compound; functional; remark; log10 of the number of permeation-barrier crossings per pore per second from feed gas at 1 bar and 25 °C; log10 of the number of permeation-barrier crossings per pore per second from feed gas at 1 bar and 400 °C
one H2S molecule on free-standing graphene with a six-atom hole (one ring) whose 6 rim atoms are replaced by N; transition-state theory on RPBE-D3(0) on r2SCAN+rVV10 geometries; "not checked against measurements; assumes that the spin changes freely; the molecule can also react with the sheet; rough, by a factor of ten or more; no tunnelling"; -11.8; -2.4
complex of one O2 molecule with a free-standing hexagonal BN monolayer whose pore (one missing six-atom ring) is lined by 6 H atoms, one per rim atom; transition-state theory on HSE06-D3(BJ) on r2SCAN+rVV10 geometries; "not checked against measurements; the molecule can also react with the sheet; rough, by a factor of ten or more; no tunnelling"; -17.0; -4.5